First-principles data

- beta-Si₃N₄, Ir interstitial (Irᵢ), charge +3, atom: Ir with 6 N at 2.27 Å and 6 Si at 2.84 Å, part of the defect: HSE06 ΔSCF on r2SCAN geometries (remark: such values missed their lab check, which had only other elements; the frozen core may make Ir's shifts too large) Ir 4f core-level shift with respect to the iridium interstitial in the -3 charge state 7.77 eV